{"formula": "rhombohedral caesium hexafluoroarsenate", "sg": "R-3, no. 148", "xc": "DFT (r2SCAN)", "magnetic moment per atom [μB/atom]": 0.0}